monoclinic HfO2 (P21/c), Sr on Hf's site next to a vacancy of O, charge +1, spin 1/2, on the O site with 3 Hf at a mean 2.08 Å, about C1 symmetry, nucleus: Sr with 7 O at 2.29 to 3.08 Å, part of the defect, 2.34 Å from the atom with the most spin / DD-PBE0 on HSE06 geometries (remark: this charge is never the stable one; the sign means little, as η is near 1) / ⁸⁷Sr quadrupolar coupling constant C_Q: 124 MHz
tetragonal strontium titanium trioxide, Na_Sr-Sc_Ti pair, charge -1, spin 1/2, about C1 symmetry, nucleus: Sr with 12 O at 2.63 to 2.88 Å, 2.87 Å from the atom with the most spin / HSE06 (remark: this charge is never the stable one; some of the distortion may be the host's own) / ⁸⁷Sr quadrupolar coupling constant C_Q: 6.26 MHz / EFG asymmetry parameter η: 0.39 / Voronoi spin population of the atom: -0.002 electrons / PAW-sphere s spin population of the atom: -0.002 electrons / d-orbital spin population in the atom's PAW sphere: -0.002 electrons
monoclinic zirconium(IV) oxide (P2₁/c), Sr_Zr, charge -1, spin 1/2, about C1 symmetry, nucleus: Sr with 7 O at 2.29 to 2.49 Å, part of the defect, 2.38 Å from the atom with the most spin / HSE06 (remark: this charge is never the stable one; the sign means little, as η is near 1) / ⁸⁷Sr quadrupolar coupling constant C_Q: 71.5 MHz / EFG asymmetry parameter η: 0.90